r²SCAN predicts that crystalline VAlN₂ on a ZrO₂ substrate, with 2 O/nm² at the interface (remark: a learned potential made the glass) has a workfunction of the detached gate metal of 4.946 eV and an unrelaxed W_sep of 4.366 J/m2.
r²SCAN predicts that crystalline Pt₃Nb on a ZrO₂ substrate, with 7 O/nm² at the interface (remark: a learned potential made the glass) has a workfunction of the detached gate metal of 5.974 eV and an unrelaxed W_sep of 3.703 J/m2.
r²SCAN gives largely disordered BaNi on amorphous HfSiO4 with 4.5 O/nm² between them (remark: a learned potential made the glass) a workfunction of the detached gate metal of 2.342 eV.
r²SCAN gives Mg₃Ir on a ZrO₂ substrate (remark: a learned potential made the glass) a workfunction of the detached gate metal of 3.290 eV.
r²SCAN predicts that Zr₃W on a HfO₂ substrate (remark: a learned potential made the glass) has a workfunction of the detached gate metal of 3.389 eV and an unrelaxed W_sep of 3.608 J/m2.
r²SCAN predicts that TaV on amorphous HfSiO4 (remark: a learned potential made the glass) has a workfunction of the detached gate metal of 3.804 eV and an unrelaxed W_sep of 2.496 J/m2.
r²SCAN predicts that crystalline Ti₃Tl on a HfO₂ substrate, with 2 O/nm² at the interface (remark: a learned potential made the glass) has a workfunction of the detached gate metal of 3.871 eV and an unrelaxed W_sep of 3.407 J/m2.
r²SCAN predicts that crystalline Mo₃Nb on an Al₂O₃ substrate, with 2 O/nm² at the interface (remark: a learned potential made the glass) has a workfunction of the detached gate metal of 4.711 eV and an unrelaxed W_sep of 2.319 J/m2.
r²SCAN gives largely disordered La₃Cu on a ZrO₂ substrate, with 2 O/nm² at the interface (remark: a learned potential made the glass) a workfunction of the detached gate metal of 2.779 eV and an unrelaxed W_sep of 3.987 J/m2.
r²SCAN predicts that crystalline HfV on a ZrO₂ substrate, with 2 O/nm² at the interface (remark: a learned potential made the glass) has a workfunction of the detached gate metal of 3.804 eV and an unrelaxed W_sep of 4.080 J/m2.
r²SCAN predicts that crystalline NbN on a HfSiO₄ substrate, with 4.5 O/nm² at the interface (remark: a learned potential made the glass) has a workfunction of the detached gate metal of 5.735 eV.
r²SCAN gives crystalline Ir₃W on a HfO₂ substrate (remark: a learned potential made the glass) a workfunction of the detached gate metal of 5.210 eV and an unrelaxed W_sep of 2.583 J/m2.
r²SCAN gives TaSi₃ on a HfO₂ substrate (remark: a learned potential made the glass) a workfunction of the detached gate metal of 4.574 eV and an unrelaxed W_sep of 1.806 J/m2.
r²SCAN predicts that crystalline Nb₃MoN₄ on a ZrO₂ substrate, with 4.5 O/nm² at the interface (remark: a learned potential made the glass) has a workfunction of the detached gate metal of 6.107 eV.
r²SCAN predicts that crystalline NbTiC2 on amorphous Al2O3 with 4.5 O/nm² between them (remark: a learned potential made the glass) has a workfunction of the detached gate metal of 4.888 eV.
r²SCAN predicts that crystalline Hf₃TaC₄ on an Al₂O₃ substrate, with 2 O/nm² at the interface (remark: a learned potential made the glass) has a workfunction of the detached gate metal of 5.385 eV and an unrelaxed W_sep of 3.149 J/m2.
r²SCAN predicts that crystalline Mo₃HfN₄ on a HfO₂ substrate, with 7 O/nm² at the interface (remark: a learned potential made the glass) has a workfunction of the detached gate metal of 5.669 eV.
r²SCAN predicts that Zr₃V on a HfO₂ substrate (remark: a learned potential made the glass) has a workfunction of the detached gate metal of 3.470 eV and an unrelaxed W_sep of 3.530 J/m2.
r²SCAN gives crystalline W₃VC₄ on a HfO₂ substrate, with 2 O/nm² at the interface (remark: a learned potential made the glass) a workfunction of the detached gate metal of 5.223 eV and an unrelaxed W_sep of 2.586 J/m2.
r²SCAN predicts that crystalline WAlC₂ on a ZrO₂ substrate, with 4.5 O/nm² at the interface (remark: a learned potential made the glass) has a workfunction of the detached gate metal of 5.275 eV.
r²SCAN gives crystalline Cu on an Al₂O₃ substrate, with 4.5 O/nm² at the interface (remark: a learned potential made the glass) a workfunction of the detached gate metal of 5.884 eV and an unrelaxed W_sep of 2.884 J/m2.
r²SCAN gives crystalline PtRu on amorphous HfSiO4 (remark: a learned potential made the glass) a workfunction of the detached gate metal of 5.334 eV and an unrelaxed W_sep of 0.943 J/m2.
r²SCAN predicts that crystalline NbRu on a HfO₂ substrate (remark: a learned potential made the glass) has a workfunction of the detached gate metal of 4.113 eV and an unrelaxed W_sep of 3.172 J/m2.
r²SCAN predicts that Pt on an Al₂O₃ substrate (remark: a learned potential made the glass) has a workfunction of the detached gate metal of 5.420 eV and an unrelaxed W_sep of 1.113 J/m2.
r²SCAN predicts that Pt₃Lu on an Al₂O₃ substrate (remark: a learned potential made the glass) has a workfunction of the detached gate metal of 4.078 eV and an unrelaxed W_sep of 1.645 J/m2.
r²SCAN gives largely disordered ScSr on an Al₂O₃ substrate, with 7 O/nm² at the interface (remark: a learned potential made the glass) a workfunction of the detached gate metal of 2.872 eV.
r²SCAN gives largely disordered NbTl on an Al₂O₃ substrate, with 4.5 O/nm² at the interface (remark: a learned potential made the glass) a workfunction of the detached gate metal of 4.286 eV.
r²SCAN predicts that Zr3Ba on amorphous HfO2 (remark: a learned potential made the glass) has a workfunction of the detached gate metal of 2.451 eV and an unrelaxed W_sep of 2.502 J/m2.
r²SCAN predicts that crystalline Pt₃Ir on a ZrO₂ substrate, with 2 O/nm² at the interface (remark: a learned potential made the glass) has a workfunction of the detached gate metal of 6.164 eV and an unrelaxed W_sep of 2.033 J/m2.
r²SCAN predicts that CdCo on a ZrO₂ substrate (remark: a learned potential made the glass) has a workfunction of the detached gate metal of 3.872 eV and an unrelaxed W_sep of 0.483 J/m2.
r²SCAN predicts that RuSb on a ZrO₂ substrate (remark: a learned potential made the glass) has a workfunction of the detached gate metal of 4.500 eV and an unrelaxed W_sep of 0.166 J/m2.
r²SCAN predicts that Pt₃Si on a HfO₂ substrate (remark: a learned potential made the glass) has a workfunction of the detached gate metal of 5.166 eV and an unrelaxed W_sep of 1.390 J/m2.